TiMoN<sub>2</sub> (11-20) surface (P6<sub>3</sub>/mmc), 7.2 Å thick film
functional: DFT (r2SCAN)
electronic DOS in a window of about ±0.2 eV centered on the Fermi energy: 0.530 states/eV per atom

AlB2-type chromium diboride (11-20) surface, 7.4 Å thick film
functional: DFT (LDA)
electronic DOS in a window of about ±0.2 eV centered on the Fermi energy: 0.612 states/eV per atom
DOS spin polarization near E<sub>F</sub>: -5.92 %
maximum atom-resolved spin moment: 0.816 Bohr magnetons

VNiF (11-20) surface (R3m), 5.2 Å thick film
functional: DFT (LDA)
electronic DOS in a window of about ±0.2 eV centered on the Fermi energy: 0.859 states/eV per atom

L10 FeNi (110) surface (P4/mmm), 8.7 Å thick film
functional: r2SCAN+rVV10
electronic DOS in a window of about ±0.2 eV centered on the Fermi energy: 0.725 states/eV per atom
DOS spin polarization near E<sub>F</sub>: -60.91 %
maximum atom-resolved spin moment: 3.159 Bohr magnetons

PdNiGeSi (010) surface (Pmc2<sub>1</sub>), 12.1 Å thick film
functional: DFT (PBE)
electronic DOS in a window of about ±0.2 eV centered on the Fermi energy: 0.456 states/eV per atom

SnCuO2 (P4mm)
functional: PBEsol+D3(BJ)
electronic DOS in a window of about ±0.2 eV centered on the Fermi energy: 0.434 states/eV per atom
average v<sub>F</sub>: 3.400 10⁵ m/s

Mn<sub>2</sub>SbBi (11-20) surface (P-6m2), 8.4 Å thick film
functional: WC
electronic DOS in a window of about ±0.2 eV centered on the Fermi energy: 0.576 states/eV per atom
DOS spin polarization near E<sub>F</sub>: -11.12 %
maximum atom-resolved spin moment: 3.994 Bohr magnetons

rock-salt niobium carbide (001) surface, 6.7 Å thick film
functional: DFT (PBE)
electronic DOS in a window of about ±0.2 eV centered on the Fermi energy: 0.392 states/eV per atom

W<sub>2</sub>Mo (001) surface (Fmmm), 13.4 Å thick film
functional: DFT (PBE)
electronic DOS in a window of about ±0.2 eV centered on the Fermi energy: 0.625 states/eV per atom

CoNiSi2 (Pmn21), (010) surface, 15.5 Å film
functional: DFT (r2SCAN)
electronic DOS in a window of about ±0.2 eV centered on the Fermi energy: 0.504 states/eV per atom

Ta<sub>2</sub>AsP (P-6m2)
functional: DFT (PBEsol)
electronic DOS in a window of about ±0.2 eV centered on the Fermi energy: 0.158 states/eV per atom
average v<sub>F</sub>: 3.227 10⁵ m/s

Ti<sub>2</sub>GeSi<sub>3</sub> (010) surface (P2/c), 8.3 Å thick film
functional: WC
electronic DOS in a window of about ±0.2 eV centered on the Fermi energy: 0.563 states/eV per atom

BaPtSi, slab model of the (001) surface, around 10 Å in thickness, indices relative to the ordered structure's axes, outermost Pt exchanged for Ag
functional: DFT (LDA)
electronic DOS in a window of about ±0.2 eV centered on the Fermi energy: 0.461 states/eV per atom

TaNb<sub>2</sub>N<sub>3</sub> (010) surface (Amm2), 4.4 Å thick film
functional: DFT (r2SCAN)
electronic DOS in a window of about ±0.2 eV centered on the Fermi energy: 0.889 states/eV per atom

Sb<sub>2</sub>InP<sub>3</sub> (11-20) surface (P-6m2), 7.0 Å thick film
functional: DFT (PBE)
electronic DOS in a window of about ±0.2 eV centered on the Fermi energy: 0.301 states/eV per atom

YRh2Si2 (I4/mmm), (100) surface, 8.0 Å film
functional: DFT (LDA)
remark: doubtful
electronic DOS in a window of about ±0.2 eV centered on the Fermi energy: 0.596 states/eV per atom

Si2CGe (R3m)
functional: DFT (LDA)
electronic DOS in a window of about ±0.2 eV centered on the Fermi energy: 0.193 states/eV per atom

rock-salt hafnium nitride (001) surface, 11.3 Å thick film
functional: DFT (LDA)
electronic DOS in a window of about ±0.2 eV centered on the Fermi energy: 0.321 states/eV per atom

cobalt (Co) (Fd-3m)
functional: DFT (PBE)
electronic DOS in a window of about ±0.2 eV centered on the Fermi energy: 1.098 states/eV per atom
DOS spin polarization near E<sub>F</sub>: -74.52 %
maximum atom-resolved spin moment: 1.898 Bohr magnetons
observed: Co (phase not stated): ordered moment 1.71 μB (for Co, spin moment, 3d plus 4s, neutron diffraction)

CoCuSn (11-20) surface (P6<sub>3</sub>/mmc), 4.2 Å thick film
functional: DFT (PBEsol)
electronic DOS in a window of about ±0.2 eV centered on the Fermi energy: 1.257 states/eV per atom

CoNi<sub>2</sub> (0001) surface (P-3m1), 12.0 Å thick film
functional: DFT (LDA)
electronic DOS in a window of about ±0.2 eV centered on the Fermi energy: 1.266 states/eV per atom
DOS spin polarization near E<sub>F</sub>: -73.53 %
maximum atom-resolved spin moment: 1.581 Bohr magnetons

WMoSi<sub>4</sub> (100) surface (C2/m), 7.8 Å thick film
functional: DFT (PBEsol)
electronic DOS in a window of about ±0.2 eV centered on the Fermi energy: 0.557 states/eV per atom

TaMoO4 (Pm), sheet, 2 layers
functional: DFT (PBE)
electronic DOS in a window of about ±0.2 eV centered on the Fermi energy: 0.312 states/eV per atom

Zr2Ag (I4/mmm), (001) surface, 11.9 Å film
functional: DFT (r2SCAN)
electronic DOS in a window of about ±0.2 eV centered on the Fermi energy: 1.224 states/eV per atom

B20 nickel monosilicide (001) surface, 11.2 Å thick film
functional: DFT (LDA)
electronic DOS in a window of about ±0.2 eV centered on the Fermi energy: 0.342 states/eV per atom

TaRu2Al (P4/mmm), (110) surface, 8.8 Å film
functional: DFT (LDA)
electronic DOS in a window of about ±0.2 eV centered on the Fermi energy: 0.616 states/eV per atom

cobalt monophosphide (CoP) (Pnma), (001) face, 10.9 Å thick film
functional: DFT (PBEsol)
electronic DOS in a window of about ±0.2 eV centered on the Fermi energy: 0.406 states/eV per atom

Ti<sub>4</sub>NbRu<sub>5</sub> (101) surface (P4/m), 8.4 Å thick film
functional: r2SCAN+rVV10
electronic DOS in a window of about ±0.2 eV centered on the Fermi energy: 0.715 states/eV per atom

hexagonal NiSe (P63/mmc), (10-10) surface, 15.8 Å film
functional: DFT (r2SCAN)
electronic DOS in a window of about ±0.2 eV centered on the Fermi energy: 0.632 states/eV per atom

GST124 (GeSb<sub>2</sub>Te<sub>4</sub>) (R-3m)
functional: DFT (PBEsol)
remark: doubtful
electronic DOS in a window of about ±0.2 eV centered on the Fermi energy: 0.322 states/eV per atom

WRu (11-20) surface (R-3m), 6.9 Å thick film
functional: r2SCAN+SOC
remark: doubtful
electronic DOS in a window of about ±0.2 eV centered on the Fermi energy: 0.919 states/eV per atom

TiW (Cmmm)
functional: DFT (r2SCAN)
electronic DOS in a window of about ±0.2 eV centered on the Fermi energy: 1.275 states/eV per atom
average v<sub>F</sub>: 4.323 10⁵ m/s